{"compound": "bare Rh(111)", "system": "surface Rh atom (bonded to 9 Rh, and to I and Ti of the adsorbate; 0.1 Å above the adsorbate-free surface's top heavy atom; one of 4 alike) beside intact adsorbed TiI4, coverage 1.01 per nm²", "method": "r2SCAN+rVV10", "remark": "partly dissociated, with a bond stretched by over 18%; at best metastable, as a reacted form is lower", "minimum bond distance r_min(Rh–Rh) [Å]": 2.66, "longest Rh-Rh bond distance [Å]": 2.75, "r(Rh_surf–I_ads) [Å]": 2.63, "r(Rh_surf–Ti_ads) [Å]": 2.74}